Crystal & Space group & System & Theory & Remark & Result & measured \\
\hline
corundum-type indium(III) sulfide & - & (10-11) surface, 5.5 Å film & HSE06@PBE & - & theoretical minimum direct band gap 2.384 eV & bulk In2S3 (β, I41/amd): smallest direct gap 2.03 eV (300 K, optical) \\
BiSb3Se6 & Cm & - & GLLB-SC & - & directionally averaged hole effective mass (harmonic mean) 0.273 m0 & - \\
ordered Al0.5In0.5 & R-3m & - & DFT (PBE) & - & lattice parameter a 3.179 Å; c lattice constant 15.00 Å & - \\
NaFeO2 & C2/m & Ba substituting for Na, 1 in 8 & DFT (PBE) & doubtful: the moment doesn't fit the electron count, so bands are partly filled on this k-mesh & total spin magnetic moment of the cell 0.735 μB; highest spin moment of any atom 3.810 μB & - \\
NbWS4 & - & sheet & revPBE & - & density of states within about 0.4 eV of the Fermi energy 0.434 states/eV per atom & - \\
hexagonal sodium bismuthide & P63/mmc & neutral sodium monovacancy (V(Na)) (9-fold site), 24-atom cell & DFT (PBEsol) & doubtful: the moment doesn't fit the electron count, so bands are partly filled on this k-mesh & total spin magnetic moment of the cell 0.554 μB; highest spin moment of any atom 0.047 μB & - \\
AlN (aluminum nitride) & - & (10-10) film, about 8 Å thick & DFT (PBEsol) & - & lattice parameter a 3.114 Å; unit cell dimension b 4.984 Å; ⟨dNN⟩ 1.823 Å; distance between the outermost atomic planes 6.205 Å & - \\
Sc4CdPb & P-6m2 & (11-20) surface, 7.5 Å film & DFT (PBEsol) & - & theoretical Eg 0.00 eV & - \\
zinc-blende Si0.5Ge0.5 & - & - & r2SCAN meta-GGA & - & bulk modulus B0 84 GPa & - \\
PtInGa & F-43m & - & DFT (PBEsol) & - & lattice parameter a 6.164 Å & - \\
ZrSnSSe3 & Cm & sheet, 1 layer & PBE+D3(BJ) & - & conduction band minimum below the vacuum level 5.19 eV & - \\
WGeSi & - & (110) film, about 9 Å thick, with Ta for the outermost Ge & DFT (PBE) & - & theoretical Eg 0.00 eV & - \\